Calculated properties

[r2SCAN] fcc Sn, (001)-oriented surface, 9.5 Å slab: DOS within ~0.2 eV of EF = 0.465 states/eV per atom
[PBEsol] Li₂PdGa (space group F4̄3m), (110)-oriented surface, 12.8 Å slab: DOS within ~0.2 eV of EF = 0.432 states/eV per atom
[PBE] FeB-type TiSi (space group Pnma), (100) surface, 9.8 Å film: DOS within ~0.2 eV of EF = 0.588 states/eV per atom
[LDA] PbCdTe₂ (space group R3̄m) (remark: doubtful): DOS within ~0.2 eV of EF = 0.179 states/eV per atom